We ran PBE0+SOC on Mg2PbSe2S (C2/m) and found that its mixing energy relative to Mg2PbS3 and Mg2PbSe3 in the P-3m1 structure is 2.338 meV atom⁻¹.